Relaxed structures from a DFT study of Cd on Si's site at the 90° Shockley partial in Si (Fd-3m)

They can include metastable forms and reference structures, such as a clean host or a free molecule. Learned potentials proposed many of the starting structures, and made any amorphous part.

The defect in the dipole's cell (CdSi575, charge -2), relaxed in r2SCAN:
576
Lattice="18.8433 -18.9121 -0.0004 21.0148 18.9121 -0.0003 0 0 15.3992" pbc="T T T"
Si 16.451 -12.992 0.044
Si 23.083 -12.993 0.042
Si 18.666 -12.204 0.037
Si 25.256 -12.161 0.035
Si 11.927 -9.847 0.03
Si 7.477 -6.65 0.047
Si 9.707 -5.782 0.044
Si 32.944 6.668 0.046
Si 26.26 9.061 -0.002
Si 28.497 9.864 0.029
Si 15.161 12.164 0.024
Si 21.752 12.214 0.032
Si 17.331 13.008 0.032
Si 23.967 13.002 0.043
Si 21.005 -16.152 0.095
Si 16.544 -15.353 0.087
Si 9.699 -3.367 0.063
Si 31.76 -2.863 0.093
Si 5.064 -2.745 0.101
Si 35.344 2.755 0.093
Si 8.651 2.894 0.124
Si 30.709 3.402 0.075
Si 4.339 3.566 0.097
Si 30.707 5.812 0.051
Si 17.219 15.364 0.076
Si 23.867 15.362 0.084
Si 19.402 16.162 0.086
Si 4.733 -0.39 0.249
Si 37.919 -0.395 0.17
Si 2.475 0.402 0.18
Si 35.644 0.394 0.207
Si 9.099 0.616 0.522
Si 31.292 -0.597 0.58
Si 11.367 0.621 1.433
Si 29.029 -0.612 1.478
Si 15.757 -0.398 1.697
Si 24.639 0.411 1.735
Si 26.364 -5.927 1.848
Si 26.421 -3.589 1.815
Si 13.152 -3.472 1.824
Si 19.894 -3.543 1.832
Si 28.634 -2.903 1.798
Si 15.451 -2.741 1.821
Si 22.127 -2.735 1.825
Si 22.393 -0.384 1.777
Si 18.017 0.391 1.758
Si 18.299 2.739 1.815
Si 24.97 2.756 1.832
Si 11.783 2.904 1.785
Si 27.267 3.497 1.843
Si 13.999 3.59 1.804
Si 20.533 3.55 1.829
Si 14.059 5.929 1.842
Si 15.29 -9.839 1.927
Si 21.944 -9.845 1.917
Si 28.521 -9.801 1.865
Si 17.521 -9.055 1.916
Si 24.14 -9.039 1.907
Si 30.736 -6.791 1.862
Si 17.555 -6.693 1.876
Si 24.159 -6.695 1.869
Si 13.085 -5.851 1.878
Si 19.786 -5.901 1.869
Si 20.64 5.91 1.865
Si 27.337 5.875 1.889
Si 16.266 6.697 1.864
Si 22.872 6.703 1.876
Si 9.69 6.795 1.86
Si 16.284 9.041 1.901
Si 22.903 9.066 1.913
Si 11.906 9.805 1.866
Si 18.478 9.856 1.911
Si 25.134 9.852 1.927
Si 18.436 12.212 1.95
Si 17.691 -16.143 2.015
Si 19.889 -15.351 2.013
Si 13.087 -13.017 1.976
Si 19.784 -12.995 1.967
Si 15.313 -12.21 1.963
Si 21.982 -12.2 1.96
Si 10.813 -9.019 1.956
Si 10.828 -6.615 1.958
Si 32.912 -5.976 1.953
Si 6.319 -5.879 1.976
Si 32.841 -3.641 2.007
Si 6.246 -3.508 2.012
Si 34.974 -2.756 2.02
Si 8.468 -2.645 2.023
Si 31.95 2.656 2.023
Si 5.441 2.768 2.031
Si 34.171 3.521 2.009
Si 7.571 3.658 2.037
Si 7.511 5.99 1.966
Si 29.593 6.645 1.964
Si 29.608 9.046 1.96
Si 25.108 12.223 1.961
Si 20.635 13.005 1.962
Si 20.524 15.361 2.003
Si 22.724 16.154 2.014
Si 1.4 -0.399 2.096
Si 39.001 0.407 2.088
Si 34.603 -0.407 2.18
Si 5.809 0.421 2.193
Si 8.088 -0.308 2.38
Si 32.32 0.32 2.416
Si 12.386 -0.305 3.427
Si 28.037 0.316 3.468
Si 25.744 -0.393 3.618
Si 14.68 0.402 3.598
Si 29.643 -3.747 3.743
Si 25.417 -2.738 3.732
Si 12.029 -2.645 3.741
Si 19.083 -0.401 3.697
Si 21.329 0.413 3.706
Si 15.008 2.745 3.721
Si 17.232 3.531 3.744
Si 10.779 3.753 3.735
Si 18.636 -9.842 3.846
Si 25.226 -9.825 3.836
Si 27.423 -9.051 3.793
Si 14.166 -9.046 3.847
Si 20.85 -9.048 3.837
Si 14.196 -6.667 3.808
Si 20.88 -6.69 3.798
Si 27.423 -6.73 3.776
Si 29.643 -6.053 3.776
Si 16.449 -5.902 3.796
Si 23.094 -5.886 3.789
Si 16.551 -3.54 3.753
Si 23.196 -3.528 3.753
Si 18.809 -2.751 3.754
Si 28.396 2.662 3.754
Si 21.614 2.762 3.755
Si 23.872 3.555 3.762
Si 17.335 5.886 3.781
Si 23.975 5.917 3.801
Si 10.784 6.058 3.773
Si 13.004 6.735 3.772
Si 19.547 6.698 3.794
Si 26.226 6.687 3.817
Si 13.004 9.055 3.791
Si 19.575 9.058 3.83
Si 15.201 9.833 3.828
Si 21.79 9.852 3.843
Si 21.01 -16.151 3.943
Si 16.552 -15.349 3.933
Si 16.454 -12.989 3.893
Si 23.085 -12.992 3.891
Si 18.669 -12.202 3.886
Si 25.258 -12.159 3.884
Si 11.928 -9.846 3.879
Si 7.474 -6.644 3.898
Si 9.706 -5.78 3.894
Si 9.698 -3.365 3.914
Si 5.067 -2.745 3.949
Si 35.355 2.758 3.944
Si 30.728 3.385 3.914
Si 4.343 3.568 3.945
Si 30.716 5.803 3.895
Si 32.947 6.668 3.896
Si 26.257 9.066 3.852
Si 28.493 9.873 3.88
Si 15.166 12.169 3.871
Si 21.755 12.212 3.88
Si 17.339 13.003 3.883
Si 23.97 13.001 3.891
Si 17.235 15.356 3.934
Si 23.87 15.361 3.93
Si 19.413 16.162 3.939
Si 31.774 -2.888 3.959
Si 37.941 -0.392 4.025
Si 2.489 0.404 4.02
Si 8.651 2.893 3.974
Si 4.742 -0.39 4.093
Si 35.68 0.4 4.079
Si 31.327 -0.613 4.39
Si 9.097 0.614 4.372
Si 29.066 -0.615 5.314
Si 11.365 0.62 5.283
Si 28.647 -2.9 5.648
Si 15.754 -0.397 5.55
Si 22.421 -0.383 5.618
Si 18.012 0.393 5.616
Si 24.684 0.408 5.571
Si 11.782 2.903 5.634
Si 28.522 -9.801 5.715
Si 30.738 -6.789 5.711
Si 17.557 -6.691 5.725
Si 24.163 -6.691 5.718
Si 13.085 -5.85 5.728
Si 19.789 -5.899 5.718
Si 26.369 -5.923 5.697
Si 26.43 -3.583 5.662
Si 13.151 -3.472 5.675
Si 19.898 -3.54 5.681
Si 15.45 -2.741 5.672
Si 22.132 -2.732 5.674
Si 18.296 2.741 5.669
Si 24.98 2.754 5.678
Si 27.279 3.487 5.688
Si 13.998 3.59 5.654
Si 20.529 3.552 5.684
Si 14.059 5.928 5.693
Si 20.638 5.911 5.718
Si 27.343 5.869 5.735
Si 16.268 6.691 5.708
Si 22.869 6.704 5.731
Si 9.69 6.795 5.71
Si 16.289 9.032 5.741
Si 11.906 9.807 5.714
Si 13.09 -13.015 5.825
Si 19.789 -12.991 5.816
Si 15.317 -12.207 5.812
Si 21.986 -12.196 5.809
Si 15.293 -9.837 5.776
Si 21.947 -9.842 5.766
Si 17.524 -9.053 5.765
Si 10.814 -9.017 5.804
Si 24.143 -9.035 5.757
Si 10.828 -6.614 5.807
Si 32.919 -5.986 5.805
Si 6.318 -5.878 5.828
Si 7.51 5.989 5.815
Si 29.596 6.648 5.804
Si 29.609 9.048 5.802
Si 22.901 9.068 5.767
Si 18.481 9.851 5.76
Si 25.132 9.854 5.781
Si 18.442 12.206 5.8
Si 25.106 12.224 5.814
Si 20.641 13.002 5.81
Si 17.7 -16.139 5.862
Si 19.895 -15.346 5.86
Si 32.856 -3.652 5.87
Si 6.244 -3.507 5.864
Si 34.986 -2.758 5.871
Si 8.466 -2.644 5.874
Si 1.426 -0.397 5.937
Si 39.044 0.415 5.926
Si 31.958 2.656 5.871
Si 5.44 2.768 5.881
Si 34.179 3.524 5.859
Si 7.57 3.658 5.886
Si 20.535 15.357 5.853
Si 22.732 16.153 5.863
Si 34.623 -0.408 6.034
Si 5.803 0.42 6.047
Si 8.085 -0.307 6.232
Si 32.334 0.312 6.234
Si 12.384 -0.304 7.278
Si 28.075 0.311 7.327
Si 14.676 0.402 7.449
Si 19.097 -0.401 7.544
Si 25.774 -0.393 7.467
Si 27.424 -9.049 7.642
Si 20.884 -6.687 7.647
Si 27.427 -6.728 7.625
Si 29.647 -6.048 7.626
Si 16.452 -5.899 7.645
Si 23.098 -5.883 7.638
Si 29.656 -3.741 7.595
Si 16.554 -3.538 7.603
Si 23.203 -3.525 7.6
Si 18.814 -2.749 7.603
Si 25.426 -2.737 7.581
Si 12.028 -2.645 7.592
Si 21.353 0.41 7.552
Si 15.006 2.745 7.572
Si 28.411 2.662 7.603
Si 21.621 2.761 7.603
Si 17.229 3.537 7.596
Si 23.881 3.549 7.611
Si 10.778 3.751 7.585
Si 17.331 5.893 7.635
Si 23.979 5.912 7.65
Si 10.783 6.056 7.623
Si 13.002 6.736 7.622
Si 19.544 6.701 7.647
Si 13.002 9.057 7.642
Si 16.461 -12.982 7.742
Si 23.084 -12.992 7.741
Si 18.675 -12.197 7.735
Si 25.257 -12.159 7.734
Si 11.931 -9.841 7.727
Si 18.64 -9.837 7.695
Si 25.226 -9.824 7.686
Si 14.169 -9.042 7.697
Si 20.853 -9.045 7.686
Si 14.198 -6.664 7.657
Si 7.475 -6.647 7.747
Si 9.706 -5.781 7.743
Si 30.735 3.416 7.747
Si 30.718 5.819 7.735
Si 26.233 6.678 7.666
Si 32.953 6.675 7.745
Si 19.573 9.059 7.684
Si 26.259 9.06 7.701
Si 15.208 9.811 7.669
Si 21.788 9.854 7.696
Si 28.496 9.867 7.729
Si 15.18 12.136 7.708
Si 21.752 12.215 7.735
Si 17.343 12.997 7.73
Si 23.967 13.003 7.744
Si 21.006 -16.151 7.795
Si 16.562 -15.341 7.78
Si 9.697 -3.366 7.763
Si 31.79 -2.887 7.813
Si 5.065 -2.744 7.802
Si 37.988 -0.39 7.849
Si 35.37 2.766 7.791
Si 8.65 2.893 7.824
Si 4.34 3.567 7.796
Si 17.243 15.35 7.785
Si 23.868 15.363 7.785
Si 19.421 16.159 7.783
Si 2.475 0.403 7.882
Si 35.757 0.415 7.892
Si 4.734 -0.389 7.95
Si 31.376 -0.603 8.233
Si 9.096 0.615 8.223
Si 11.363 0.621 9.134
Si 29.121 -0.622 9.176
Si 15.755 -0.397 9.397
Si 24.711 0.4 9.425
Si 26.369 -5.925 9.546
Si 26.438 -3.585 9.509
Si 13.152 -3.472 9.524
Si 19.905 -3.537 9.531
Si 28.654 -2.902 9.503
Si 15.451 -2.741 9.521
Si 22.14 -2.731 9.524
Si 22.44 -0.383 9.47
Si 18.016 0.393 9.46
Si 18.298 2.742 9.517
Si 24.99 2.749 9.528
Si 11.781 2.904 9.485
Si 27.29 3.476 9.542
Si 13.997 3.591 9.504
Si 20.532 3.552 9.53
Si 14.058 5.93 9.543
Si 15.301 -9.825 9.626
Si 21.946 -9.844 9.616
Si 28.52 -9.803 9.565
Si 17.53 -9.045 9.615
Si 24.141 -9.038 9.606
Si 30.733 -6.783 9.567
Si 17.562 -6.685 9.575
Si 24.163 -6.693 9.567
Si 32.933 -6.023 9.631
Si 13.085 -5.851 9.578
Si 19.793 -5.895 9.568
Si 20.639 5.911 9.567
Si 27.348 5.86 9.586
Si 16.265 6.7 9.565
Si 22.871 6.703 9.578
Si 9.688 6.793 9.559
Si 16.283 9.044 9.603
Si 22.902 9.066 9.616
Si 11.902 9.811 9.565
Si 18.478 9.855 9.613
Si 25.133 9.852 9.628
Si 17.691 -16.141 9.717
Si 19.889 -15.35 9.713
Si 13.109 -12.99 9.674
Si 19.785 -12.993 9.667
Si 15.33 -12.19 9.661
Si 21.983 -12.199 9.66
Si 10.815 -9.018 9.654
Si 10.828 -6.615 9.656
Si 6.318 -5.88 9.678
Si 32.871 -3.711 9.697
Si 6.245 -3.508 9.714
Si 34.978 -2.757 9.706
Si 8.467 -2.645 9.724
Si 31.992 2.708 9.672
Si 5.438 2.768 9.732
Si 34.198 3.559 9.7
Si 7.569 3.657 9.736
Si 7.509 5.988 9.665
Si 29.601 6.64 9.656
Si 29.611 9.042 9.654
Si 18.436 12.21 9.656
Si 25.107 12.223 9.663
Si 20.634 13.006 9.665
Si 20.527 15.363 9.71
Si 22.725 16.155 9.718
Si 1.401 -0.397 9.804
Si 34.699 -0.39 9.812
Si 39.005 0.408 9.8
Si 5.803 0.42 9.898
Si 32.502 0.415 9.949
Si 8.085 -0.308 10.082
Si 12.385 -0.305 11.126
Si 28.146 0.29 11.219
Si 25.814 -0.406 11.321
Si 14.679 0.402 11.298
Si 23.208 -3.527 11.45
Si 25.435 -2.745 11.433
Si 12.028 -2.645 11.441
Si 19.095 -0.4 11.389
Si 21.348 0.41 11.392
Si 15.008 2.745 11.42
Si 17.23 3.536 11.445
Si 10.778 3.754 11.435
Si 18.638 -9.84 11.545
Si 25.218 -9.835 11.536
Si 27.412 -9.063 11.492
Si 14.17 -9.042 11.547
Si 20.852 -9.047 11.536
Si 14.199 -6.664 11.507
Si 20.884 -6.688 11.497
Si 27.41 -6.748 11.475
Si 29.617 -6.054 11.48
Si 16.452 -5.899 11.495
Si 23.098 -5.885 11.488
Si 29.643 -3.754 11.455
Si 16.554 -3.538 11.451
Si 18.814 -2.749 11.451
Si 28.431 2.649 11.454
Si 21.622 2.761 11.451
Si 23.883 3.549 11.456
Si 17.332 5.892 11.484
Si 23.98 5.912 11.497
Si 10.783 6.059 11.473
Si 13.002 6.738 11.472
Si 19.545 6.7 11.495
Si 26.233 6.68 11.511
Si 13.001 9.059 11.491
Si 19.573 9.059 11.533
Si 26.259 9.061 11.549
Si 15.199 9.835 11.534
Si 21.788 9.854 11.544
Si 21.003 -16.153 11.646
Si 16.548 -15.349 11.634
Si 16.455 -12.987 11.594
Si 23.08 -12.997 11.592
Si 18.67 -12.201 11.587
Si 25.252 -12.166 11.584
Si 11.932 -9.841 11.578
Si 7.476 -6.649 11.597
Si 9.707 -5.782 11.594
Si 9.698 -3.367 11.614
Si 31.777 -2.951 11.576
Si 35.347 2.764 11.644
Si 30.755 3.386 11.591
Si 4.337 3.564 11.647
Si 30.728 5.802 11.585
Si 32.953 6.677 11.592
Si 28.497 9.865 11.579
Si 15.161 12.169 11.58
Si 21.752 12.214 11.583
Si 17.332 13.01 11.584
Si 23.967 13.002 11.593
Si 17.224 15.366 11.633
Si 23.867 15.362 11.635
Si 19.404 16.166 11.642
Si 5.065 -2.745 11.652
Si 37.922 -0.389 11.736
Si 2.476 0.402 11.733
Si 8.651 2.894 11.674
Si 4.735 -0.39 11.8
Si 35.655 0.404 11.782
Cd 31.314 -0.5 11.97
Si 9.097 0.615 12.072
Si 11.365 0.621 12.982
Si 29.01 -0.606 13.2
Si 15.757 -0.398 13.246
Si 22.43 -0.384 13.308
Si 18.017 0.393 13.307
Si 24.696 0.401 13.254
Si 11.782 2.904 13.334
Si 28.519 -9.802 13.414
Si 30.729 -6.787 13.408
Si 17.559 -6.689 13.425
Si 24.154 -6.702 13.42
Si 13.085 -5.851 13.428
Si 19.791 -5.898 13.417
Si 26.357 -5.938 13.398
Si 26.427 -3.605 13.368
Si 13.152 -3.472 13.374
Si 19.902 -3.54 13.378
Si 28.628 -2.898 13.36
Si 15.452 -2.741 13.37
Si 22.138 -2.733 13.37
Si 18.298 2.741 13.366
Si 24.988 2.749 13.373
Si 27.288 3.484 13.377
Si 13.998 3.591 13.353
Si 20.532 3.551 13.378
Si 14.059 5.93 13.392
Si 20.64 5.91 13.416
Si 27.346 5.865 13.43
Si 16.265 6.699 13.413
Si 22.871 6.703 13.426
Si 9.688 6.794 13.41
Si 11.902 9.809 13.414
Si 13.092 -13.004 13.523
Si 19.783 -12.996 13.518
Si 15.318 -12.202 13.514
Si 21.98 -12.202 13.51
Si 15.295 -9.833 13.477
Si 21.941 -9.849 13.467
Si 17.525 -9.051 13.465
Si 10.815 -9.019 13.505
Si 24.136 -9.044 13.457
Si 10.828 -6.616 13.507
Si 32.906 -5.972 13.512
Si 6.319 -5.88 13.527
Si 32.817 -3.64 13.534
Si 7.509 5.988 13.515
Si 29.602 6.635 13.501
Si 16.283 9.043 13.452
Si 29.612 9.038 13.504
Si 22.902 9.066 13.464
Si 18.477 9.857 13.462
Si 25.133 9.852 13.477
Si 18.434 12.213 13.502
Si 25.107 12.223 13.512
Si 20.634 13.005 13.513
Si 17.687 -16.142 13.568
Si 19.886 -15.351 13.563
Si 6.245 -3.509 13.564
Si 34.947 -2.75 13.562
Si 8.467 -2.645 13.574
Si 1.401 -0.399 13.65
Si 39.006 0.409 13.647
Si 31.95 2.705 13.589
Si 5.439 2.767 13.581
Si 34.178 3.539 13.561
Si 7.569 3.657 13.586
Si 20.525 15.361 13.556
Si 22.723 16.153 13.566
Si 34.526 -0.406 13.712
Si 5.804 0.42 13.748
Si 8.086 -0.308 13.932
Si 32.296 0.445 14.111
Si 12.387 -0.304 14.976
Si 27.95 0.332 15.07
Si 14.68 0.402 15.146
Si 19.094 -0.402 15.238
Si 25.694 -0.398 15.199
Si 21.347 0.409 15.24
Si 27.421 -9.052 15.343
Si 20.877 -6.692 15.348
Si 27.421 -6.732 15.326
Si 29.642 -6.055 15.328
Si 16.45 -5.901 15.345
Si 23.09 -5.89 15.339
Si 29.638 -3.751 15.296
Si 16.553 -3.54 15.301
Si 23.192 -3.533 15.303
Si 18.813 -2.751 15.3
Si 25.411 -2.749 15.281
Si 12.03 -2.645 15.291
Si 15.008 2.745 15.27
Si 28.381 2.669 15.314
Si 21.621 2.76 15.299
Si 17.231 3.535 15.294
Si 23.881 3.55 15.302
Si 10.779 3.753 15.285
Si 17.332 5.892 15.333
Si 23.98 5.912 15.346
Si 10.784 6.058 15.322
Si 13.003 6.736 15.321
Si 19.546 6.7 15.344
Si 13.002 9.056 15.34
Si 18.634 -9.844 15.396
Si 25.224 -9.827 15.386
Si 20.848 -9.051 15.387
Si 14.166 -9.046 15.397
Si 14.197 -6.667 15.357
Si 26.232 6.681 15.36
Si 19.573 9.06 15.381
Si 15.2 9.831 15.382
Si 21.788 9.854 15.393
